Computed values

r²SCAN run on GeIn2O7Si (space group Imma, No. 74) finished: average bond length from Ge to its 6 closest atoms = 1.889 angstrom